DFT results

[r²SCAN] TiPdCoGa [F4̄3m]: min. optical phonon freq. at Γ (imag. as negative) = 175.5 cm⁻¹
[HISS] ZrLiSi [P6̄m2]: volume = 15.8 Å³/atom
[LDA] SrCaMgPAs [Cmc21]: volume = 24.4 Å³/atom
[MACE-MPA-0 (machine-learned potential)] InGa4P2As3 [R3m], -2.4% biaxial strain in the (0001) plane (remark: without LO-TO splitting): highest-frequency Γ mode without LO–TO splitting = 359 cm⁻¹
[GGA-PBEsol] MgZnSeTe [Cc]: formation energy = -0.76 eV per atom
[GGA-PBEsol] Ba₃GaO [Pm3̄m]: electronic density of states near the Fermi level (within about 0.2 eV) = 0.940 states/eV per atom, G_Hill = 17.75 GPa, Hill-averaged Young's modulus = 45.90 GPa, C11 = 62.33 GPa, C12 = 24.37 GPa, C44 = 16.97 GPa
[r2SCAN-L] MgCd3SeTe3 [Cm]: effective mass of electrons = 0.12 m_0
[GGA-PBEsol] RbHS [P2₁/m] (remark: without LO-TO splitting): highest-frequency Γ mode without LO–TO splitting = 2563 cm⁻¹
[PET-OMat-S (machine-learned potential)] ErMnNi4 [F-43m]: formation energy = -0.31 eV per atom
[PET-OMat-S (machine-learned potential)] AuBiS₂ [R3̄m], (0001) in-plane biaxial strain of -1.5% (remark: without LO-TO splitting): highest-frequency Γ mode without LO–TO splitting = 376 cm⁻¹
[GGA-PBEsol] MgPb4Se5 [C2/m]: bulk modulus = 54 GPa
[GGA-PBEsol] Mg₂Cd₂SeS₃ [P1]: volume = 23.4 Å³/atom